Computed values

BeCdGe₂P₄ [I4̄] by r2SCAN meta-GGA (remark: signs depend on the cell's orientation) → piezo coefficient d14 0.9 pC/N, piezo coefficient d15 0.1 pC/N, piezo coefficient d31 0.6 pC/N, piezo coefficient d36 1.5 pC/N